Calculated properties

At the DFT (r2SCAN) level, In2AlP3 (P-3m1) (-2% biaxial strain in the (0001) plane) shows a ρλ product along [001] of 14.48 10⁻¹⁶ Ω m², an energy difference ΔE with respect to the unstrained lattice of 7.866 meV atom⁻¹ and a mean in-plane normal stress in the tension-positive convention of -3.381 GPa.
According to DFT (r2SCAN), tetragonal Hf-Ag-Zn compound HfAgZn (P4/nmm) has a ρλ product along [001] of 14.97 10⁻¹⁶ Ω m².